1. scandium indium nitride (Sc4InN5) (No. 139), (110) face, d_slab = 9.0 Å: DFT (PBEsol) surface energy 1.20 J/m²